compound; system; functional; remark; result
formation of cyclo[C(CHC)CHCHCHCH]* and H* from cyclo[C(CHCH)CHCHCHCH]* on the Mo(110) facet; -; RPBE//rev-vdW-DF2; -; activation barrier from the adsorbed reactant 0.62 eV
loss of a C atom from COH* to the Ru(0001) surface, leaving OH* + C*; -; r2SCAN+rVV10//rev-vdW-DF2; the same calculation in rev-vdW-DF2 missed its lab check; activation barrier from the adsorbed reactant 1.13 eV
the reaction AlH2Cl* → AlH2* + Cl* on Ir(111); -; rev-vdW-DF2; "this method missed its lab check; a bond is so stretched that an adsorbate may be little more than its pieces; the barrier may be far too high, as the path may not begin at the reactant's lowest pose"; activation barrier from the adsorbed reactant 1.32 eV
the reaction SiFCH3* → CH3* + SiF* on Si-terminated C54-TiSi2(111); -; RPBE//rev-vdW-DF2; the surface itself rearranges; activation barrier from the adsorbed reactant 1.38 eV
reaction Cu(hfac)2* → Cu(CF3C(O)CC(CF3)O)(hfac)* + H* on Al-terminated θ-CuAl2(001) precovered with 3.8 CH3 per nm²; 1.83 nm² cell, hfac: hexafluoroacetylacetonate; r2SCAN+rVV10//rev-vdW-DF2; "the same calculation in rev-vdW-DF2 missed its lab check on clean surfaces' barriers; the surface itself rearranges; it may split as it lands; the search may have missed a lower arrangement of the layer"; activation barrier from the adsorbed reactant 2.66 eV
CH3Br* → CH3* + Br* on the Si-terminated NbSi2(10-12) surface; -; RPBE//rev-vdW-DF2; -; "activation barrier from the adsorbed reactant 0.80 eV; energy of the transition state relative to the gas-phase reactant 0.87 eV"
dissociation of adsorbed HCl into adsorbed Cl and H on Al/Co-terminated CoAl(110); -; r2SCAN+rVV10//rev-vdW-DF2; "the same calculation in rev-vdW-DF2 missed its lab check; the saddle is mainly another motion than the bond's breaking; the slab's lower magnetic state isn't used; the top lies below the separated reactants or products"; "activation barrier from the adsorbed reactant -0.07 eV; energy of the transition state relative to the gas-phase reactant -0.33 eV"
SiH3Cl* dissociation to SiH3* + Cl* at the (111) surface of copper; -; r2SCAN+rVV10//rev-vdW-DF2; the same calculation in rev-vdW-DF2 missed its lab check; "activation barrier from the adsorbed reactant 0.30 eV; energy of the transition state relative to the gas-phase reactant -0.50 eV"
BCl2* dissociation to BCl* + Cl* at the (111) surface of rhodium; -; rev-vdW-DF2; this method missed its lab check; activation barrier from the adsorbed reactant 0.19 eV
dissociation of adsorbed MoO2Cl2 into adsorbed MoO2Cl and Cl on O-covered, Si-terminated tetragonal MoSi2(112) (12.1 O nm⁻²); slab area 1.24 × 10⁻¹⁴ cm² per cell; optB88-vdW//rev-vdW-DF2; "the same calculation in rev-vdW-DF2 missed its lab check on clean surfaces' barriers; the surface itself rearranges; an adsorbed state may be short-lived; it may split as it lands; the layer has a lower arrangement that the search missed; the saddle has no imaginary mode on a rigid slab; the layer rearranges into a higher form than its reference, and a lower one may exist; may include a further rebuilding of the surface; DFT didn't follow the whole path"; activation barrier from the adsorbed reactant 2.77 eV
reaction CoCp2* → Co(cyclo[CCHCHCHCH])(Cp)* + H* on Co/Si-terminated CoSi(100); -; r2SCAN+rVV10//rev-vdW-DF2; "the same calculation in rev-vdW-DF2 missed its lab check; the energy of spin polarization is rev-vdW-DF2's; the slab's lower magnetic state isn't used"; activation barrier from the adsorbed reactant 0.09 eV
the reaction Al(C2H5)Cl* → AlCl* + C2H5* on Al/Sc-terminated Al3Sc(111); -; RPBE//rev-vdW-DF2; -; activation barrier from the adsorbed reactant 1.25 eV